amorphous HfO2 with 6.7 OH per nm², C atom (bonded to 3 H and B; one of 3 alike) of intact adsorbed BMe3, coverage 0.84 per nm² by PBEsol ΔSCF on r²SCAN+rVV10 geometries (remark: not checked against measurements; one small patch, and a learned potential made the glass) → core-level C 1s binding-energy shift (relative to C bonded to 3 H and B in gaseous BMe3) -2.45 eV
rearranged amorphous Al2O3 with F, one impact of a neutral 50 eV Ar atom, normal incidence (polar angle 0°), impact parameter 0.1 Å to the highest atom (F), 0.07 Å to F 1.3 Å above the top and 0.98 Å to Al at the top, slab temperature 0 K, depths below the host's topmost atom, negative above by r²SCAN molecular dynamics (remark: one trajectory, not a mean; a learned potential made the glass) → potential energy change at 374.7 fs 13.73 eV
baddeleyite (ZrO2), Ga(Zr)–Nb(Zr) pair, charge +1, spin 1/2, about C1 symmetry, nucleus: Zr with 7 O at 2.04 to 2.31 Å, 2.31 Å from the atom with the most spin by HSE06 (remark: a lower, rearranged state exists; the isotropic part is numerically unsure by about 3 MHz; the isotropic part lacks core polarization) → smallest-magnitude principal value of the ⁹¹Zr hyperfine tensor 8.34 MHz, ⁹¹Zr principal hyperfine coupling constant of intermediate magnitude 8.87 MHz, zirconium-91 principal hyperfine coupling (largest in magnitude) 10.4 MHz
OH-terminated α-cristobalite SiO2(101) with 4.9 single Si-OH groups per nm², band of the Si-O stretch of O bonded to Ga and Si (mixed with the Ga-O stretch of O bonded to Ga and Si; one mode per cell) at the reacting site after the step Ga-O-H* + HfCl4 → Ga-O-HfCl3* + HCl (earlier: GaMe3 binds at O-H and loses Me as CH4, then H2O replaces the grafted group's Me with OH, releasing CH4 (twice)), in-plane cell area of 1.6 nm² by PBEsol (remark: another conformer than in r2SCAN+rVV10; the product may have lower forms) → average length of the stretching bonds 1.601 Å
wurtzite GaN (space group P63mc), Fe(Ga)–Vac(N) pair, μ_tot(q = +2) = 4 μB, μ_tot(q = +1) = 5 μB by DD-r²SCAN → configuration coordinate displacement ΔQ for the +2/+1 transition 4.97 amu^½ Å, ΔR_max between charge states +2 and +1 0.33 Å